When the second intermediate in the aqueous cleavage of the Hf-N bond of Hf(NH2)3-NHHf(NH2)3 (a cluster model of a nitrogen-rich nitride of Hf) by F⁻ (3 further explicit waters, etchant at 1 mol/L, a path on which the metal first binds the new group; at this point: with the bond whole and a new group other than water on the metal) is calculated with B3LYP-D4/C-PCM, the Hf-N bond distance (bond to the leaving group) is 2.384 Å.